Calculated properties

Crystal; System; Method; Remark; Mean O 1s binding energy shift in the initial-state approximation, relative to the same atoms without the defect [eV]
a-InGaZnO4 (low density, 4.75 g/cc); "7 O atoms (those within 4 Å of the defect) at interstitial H (charge -1; as H on metal; nearest metals In at 1.7 Å, Ga at 2.8 Å, Ga at 3.5 Å and Zn at 3.7 Å)"; r2SCAN; "not checked against measurements; a learned potential made the glass; usually not the lowest form at this charge; without the cell's charged background, about 0.2 eV higher per unit of positive charge"; -0.49